DFT results

Au2BaF12 in P1 by HSE06 => calculated bandgap 4.09 eV
TiBa2S4 in P2_1/m by HSE06 => calculated bandgap 3.30 eV
NaCsSe in P4/nmm by HSE06 => calculated bandgap 3.10 eV
CrIrSe4 in P21/c by HSE06 => calculated bandgap 0.00 eV
AgCaSeI in R-3m by HSE06 => calculated bandgap 2.50 eV
RbHP2O6 in C2/c by HSE06 => calculated bandgap 7.24 eV
V2UK3Se6 in C2/m by r2SCAN+rVV10 => calculated bandgap 0.61 eV
C8H20N4P2S2 in P21/c by HSE06 => calculated bandgap 3.84 eV